Simulation summary

formula, space group, case, method, result
Ga5P3Sb2, R3m, (11-20) in-plane biaxial strain of +3%, PET-OMat-S (machine-learned potential), strain energy per atom 16.59 meV per atom; average in-plane stress (tensile positive) 3.441 GPa
Zn3Ru6TaZr2, Cmmm, -, PET-OMAD-S (machine-learned potential), mean atomic volume 15 A^3/atom